DFT results

Formula & Case & Functional & Remark & Open-circuit LA velocity along c, v$_{L}$^D [km/s] \\
\hline
wurtzite GaN containing 25 at.% iron relative to total cations & unstressed, disorder represented by a single Ga$_{36}$Fe$_{12}$N$_{48}$ quasirandom cell & r2SCAN+rVV10 & not checked against measurements; the gap is narrow, which makes responses unsure; an electronic state is unsure & 7.87 \\